First-principles data

Compound  Space group  Theory  Remark  Result
BaSrAu2P2  #164  GGA-PBEsol  without LO-TO splitting  highest-frequency Γ mode without LO–TO splitting 219 cm-1
Ag2ScBSe4  #82  DD-r2SCANH  -  theoretical smallest valence-to-conduction band gap at the same k-point 2.870 eV